Computed values

The etch step *Zr + *OH + HF(g) → *Zr-F + H2O(g) (HF turning OH into H2O) on hydroxylated monoclinic ZrO$_{2}$(-111), with 4.5 bridging OH per nm² (cell area 1.33 nm²) was studied in HSE06-D3(BJ)//r²SCAN+rVV10 (remark: not checked against measurements; no saddle was found; the barrier from the intact adsorbed state is unknown), where its overall activation energy with desorption included, taken as the largest climb from any state to a later one equals 1.21 eV.
a single Cu adatom on a single pseudomorphic layer of Nb on W(110) was studied in transition-state theory on RPBE with r²SCAN+rVV10's prefactor (remark: not checked against measurements; the added element's arrangement is assumed), where its hopping rate per path in the easiest direction at 25 °C equals 2.8e+08 s⁻¹, its hopping rate per path in the easiest direction at 100 °C equals 1.5e+09 s⁻¹, its hopping rate per path in the easiest direction at 250 °C equals 9.7e+09 s⁻¹ and its hopping rate per path in the easiest direction at 400 °C equals 2.8e+10 s⁻¹.
An As dopant on an O site in α-gallia was studied in DFT-r2SCAN, where its shortest As–O bond length, q = +5 equals 1.73 angstrom, its off-center displacement of As (charge state +5) equals 1.17 angstrom, its shortest As–O bond length, q = +4 equals 1.77 angstrom, its off-center displacement of As (charge state +4) equals 1.24 angstrom, its shortest As–O bond length, q = +3 equals 1.80 angstrom and its off-center displacement of As (charge state +3) equals 1.26 angstrom.
A H interstitial paired with a vacancy on the Al sublattice in 2H-aluminium nitride (charge 0, spin 1, about Cs symmetry, nucleus: Al with 4 N at 1.87 to 1.89 Å, 1.87 Å from the atom with the most spin, mean of 2 alike, the higher in isotropic coupling's size of 2 such) was studied in PBEsol on HSE06 geometries (remark: the isotropic part lacks core polarization), where its a$_{iso}$(²⁷Al) equals -11.3 MHz and its ²⁷Al anisotropic hyperfine constant b (A∥ = a + 2b) equals 0.56 MHz.
The band of the umbrella of SiH3 bonded to O (mixed with the O-Si stretch of SiH3 bonded to O; the lower in wavenumber of 2 such; one mode per cell) at the reacting site after the step Hf-O-H* + SiH3(NiPr2) → Hf-O-SiH3* + HNiPr2 (earlier: HfCl4 binds at O-H and loses Cl as HCl, then H2O replaces the grafted group's Cl with OH, releasing HCl (three times)) on α-cristobalite SiO2(101) with 4.9 single silanols per nm² (1.6 nm² cell) was studied in r²SCAN+rVV10 (remark: such values missed their lab check in r2SCAN+rVV10; the product may have lower forms), where its ω$_{harm}$ equals 978 1/cm and its harmonic frequency ω of the deuterated analog (D for H) equals 735 1/cm.
A substitutional Pt atom paired with a substitutional As atom in c-elemental silicon (charge -1, spin 1, about C3v symmetry, nucleus: Pt with 3 Si at 2.31 Å and 1 As at 2.42 Å, part of the defect and with the most spin) was studied in PBEsol on HSE06 geometries (remark: the ground state is unsure; sensitive to the k-mesh), where its ∫(ρ↑ − ρ↓) dV over the atom's Voronoi cell equals 0.253 electrons.
Within RPBE, a supported Ir_5 cluster on bare WC(0001), W-terminated (lowest-energy structure found, unreacted with the surface) (remark: the same calculation in r2SCAN+rVV10 missed its lab check; a larger cell may hold a lower, longer shape) is found to have an energy released per atom when isolated adatoms aggregate into the cluster (positive if exothermic) of 0.19 eV, an energy to remove one atom from the cluster as an isolated adatom of 0.27 eV, a formation energy per metal atom (reference: bulk metal) of -0.26 eV, a cluster binding energy per atom with respect to atoms in vacuum (> 0 if bound) of 6.79 eV and a binding energy relative to separate adsorbed clusters of 3 and 2 atoms (positive if bound) of 0.62 eV.
Within DFT-r2SCAN, an In atom (neighbours O at 2.10, 2.15, 2.15, 2.15, 2.21 and 2.52 Å; nearest metal Zn at 2.92 Å; 3.08 Å from the defect) at interstitial H (charge 0; as H on metal; nearest metals Zn at 1.8 Å, Zn at 2.1 Å, In at 2.6 Å, Zn at 2.8 Å and In at 3.1 Å) in amorphous InGaZnO$_{4}$ generated with a cooling rate of 3 K/ps (remark: a learned potential made the glass; the structure isn't a minimum in HSE06; this form is never the stable one in HSE06) is found to have a s-channel spin population in the atom's projector augmented-wave sphere of -0.001 electrons, a p-orbital spin population in the atom's PAW sphere of -0.001 electrons and a d contribution to the atomic spin moment inside the PAW sphere of 0.000 electrons.
Within HISS, interstitial C in monoclinic HfO2 [P21/c] (net spin 0 μB at charge +2 and 1 μB at charge +1) (remark: the host also self-traps holes; such values missed their lab check) is found to have an E$_{em}$ for hole capture at q = +1 (vertical, if radiative) of 2.35 eV and a vertical optical ionization energy, hole to the valence band, initial charge state +2 of 5.61 eV.
SiH on NiSi(111) with mixed Ni/Si termination (A = 1.16 nm²) was studied in rev-vdW-DF2, where its Φ at 10.4 adsorbates per nm² equals 4.76 eV, its adsorbate Bader charge, averaged over the adlayer, at 10.4 adsorbates/nm² equals 0.09 e, its Φ at 12.1 adsorbates per nm² equals 4.56 eV and its adsorbate Bader charge, averaged over the adlayer, at 12.1 adsorbates/nm² equals 0.06 e.
Within DFT-HSE06, an O atom (bonded to 1 Si at 1.69 Å and 2 Sn at 2.05 to 2.08 Å; 0.7 Å into the rutile SnO2 from the interface) in a stack of amorphous SiO2 on rutile SnO2(101) (remark: one small model of the interface) is found to have a q$_{IAO}$(O) in the ground state of -0.89 e.
A N self-interstitial in wurtzite gallium(III) nitride (charge +2, spin 1/2, about C1 symmetry, nucleus: Ga with 4 N at 1.89 to 2.05 Å, 2.77 Å from the atom with the most spin) was studied in DFT-HSE06, where its C$_{Q}$(⁶⁹Ga) equals 69.0 MHz, its η$_{EFG}$ equals 0.05, its ∫(ρ↑ − ρ↓) dV over the atom's Voronoi cell equals 0.033 electrons, its net s-electron spin within the atom's projector augmented-wave sphere equals 0.005 electrons, its p-orbital spin population in the atom's PAW sphere equals 0.029 electrons and its integrated d spin density inside the atomic PAW sphere equals 0.009 electrons.